Simulation summary

At the r2SCAN+D3(BJ) level, orthorhombic K2CuAs (space group Cmcm, no. 63) shows a directionally averaged hole effective mass (harmonic mean) of 1.773 m_0.

According to DFT-PBEsol, Zn2SO (space group Cm) has a directionally averaged hole effective mass (harmonic mean) of 0.431 m_0.

According to LAK, hexagonal dicalcium germanate (Ca2GeO4) (space group P63mc, no. 186) (remark: doubtful) has a directionally averaged hole effective mass (harmonic mean) of 2.140 m_0.

According to DFT (LDA), trigonal titanium(IV) oxide (TiO2) (space group P3121, no. 152) (fixed SnO2 cell) has a directionally averaged hole effective mass (harmonic mean) of 1.764 m_0. Measurements on unstrained TiO2 (anatase, I41/amd) find a hole mass of 0.8 m_e.

According to DFT-PBEsol, tetragonal ordered Cs0.5K0.5YCdN2 (space group I-42m, no. 121) (ε_biax = -1.6% in the (001) plane) has a directionally averaged hole effective mass (harmonic mean) of 1.476 m_0, an E_strained − E_unstrained of 5.971 meV/atom and a mean biaxial stress (tension positive) of -2.613 GPa.

According to DFT-PBEsol, rhombohedral CaCdC2O6 (space group R-3, no. 148) (ε_biax = +1% in the (10-10) plane) (remark: doubtful) has a directionally averaged hole effective mass (harmonic mean) of 1.931 m_0.

At the DFT-r2SCAN level, orthorhombic titanium orthosilicate (TiSiO4) (space group Pnc2, no. 30) (ε_biax = -1% in the (001) plane) shows a directionally averaged hole effective mass (harmonic mean) of 1.596 m_0.

At the DFT-r2SCAN level, Mg2CdCaSe4 (space group Cm) (+2% biaxial strain in the (001) plane) shows a directionally averaged hole effective mass (harmonic mean) of 0.859 m_0, an E_strained − E_unstrained of 3.512 meV/atom and a mean biaxial stress (tension positive) of 0.991 GPa.

According to AM05, monoclinic ordered Cd0.25Hg0.25Zn0.5S (space group Cm, no. 8) (ε_biax = -3% in the (100) plane) has a directionally averaged hole effective mass (harmonic mean) of 0.313 m_0, an E_strained − E_unstrained of 13.71 meV/atom and a mean biaxial stress (tension positive) of -3.303 GPa.

According to DFT-PBEsol, rhombohedral Zn7S4Se3 (space group R3m, no. 160) (biaxially strained by +1.6% in the (0001) plane, cell otherwise fixed) has a directionally averaged hole effective mass (harmonic mean) of 0.349 m_0, an E_strained − E_unstrained of 4.982 meV/atom and a mean biaxial stress (tension positive) of 2.574 GPa.

At the DFT-r2SCAN level, Sr2BiTaO6 (space group Pmm2) (at 4 GPa) (remark: doubtful) shows a directionally averaged hole effective mass (harmonic mean) of 1.122 m_0.

According to DFT-PBE, monoclinic AuInO3 (space group C2/c, no. 15) (ε_biax = -2% in the (010) plane) (remark: doubtful) has a directionally averaged hole effective mass (harmonic mean) of 1.737 m_0.

According to SCAN, monoclinic ordered Sc0.25Al0.75N (space group Cm, no. 8) (remark: doubtful) has a directionally averaged hole effective mass (harmonic mean) of 2.024 m_0.

At the WC level, cubic HgAg6Cl8 (space group Fm-3m, no. 225) shows a directionally averaged hole effective mass (harmonic mean) of 0.663 m_0.

According to DFT-PBEsol, rhombohedral Pb2SnTiO6 (space group R3m, no. 160) has a directionally averaged hole effective mass (harmonic mean) of 0.737 m_0 and a relative total energy (P21/c phase taken as zero) of -1.33 meV/atom.

At the DFT-PBE level, alpha-MgH2 (space group P42/mnm) (remark: doubtful) shows a directionally averaged hole effective mass (harmonic mean) of 1.114 m_0.

At the PBE+D3(BJ) level, monoclinic In3Se2S (space group Cm, no. 8) shows a directionally averaged hole effective mass (harmonic mean) of 0.154 m_0.

According to rev-vdW-DF2, InGaAlP3 (space group Cm) (+1.6% biaxial strain in the (100) plane, other dimensions held) has a directionally averaged hole effective mass (harmonic mean) of 0.221 m_0.

At the DFT-PBE level, HgZn3S4 (space group P3m1) (-0.75% biaxial strain in the (0001) plane) shows a directionally averaged hole effective mass (harmonic mean) of 0.411 m_0, an E_strained − E_unstrained of 1.060 meV/atom and a mean biaxial stress (tension positive) of -0.899 GPa.

At the DFT-PBEsol level, trigonal Ga6PAs5 (space group P3m1, no. 156) shows a directionally averaged hole effective mass (harmonic mean) of 0.110 m_0.

At the DFT-PBE level, BaCdOSe (space group Cmcm) shows a directionally averaged hole effective mass (harmonic mean) of 0.446 m_0.

According to DFT-PBEsol, rhombohedral Sc2PbSnO6 (space group R3, no. 146) (+4.5% shear deformation between [1-100] and [11-20]) (remark: doubtful) has a directionally averaged hole effective mass (harmonic mean) of 2.125 m_0.

At the optB86b-vdW level, tetragonal Ga2S2Te (space group I41md, no. 109) (remark: doubtful) shows a directionally averaged hole effective mass (harmonic mean) of 1.683 m_0.

According to DFT-PBE, orthorhombic KLuTi2O6 (space group Amm2, no. 38) has a directionally averaged hole effective mass (harmonic mean) of 1.536 m_0.